Computed values

LiGaH4 (Cmcm) by derived from the RPA on formation and cohesion (on PBEsol's orbitals) => RPA formation energy per H atom -0.17 eV